Calculated properties

Hf$_2$VPd$_4$As$_4$ in No. 6 / r²SCAN / net spin moment 0.13 μB/atom